First-principles data

When Tl4SnSe3 (space group I4/mcm) is calculated with HSE06+D3, the atomic volume is 26.5 Å3/atom.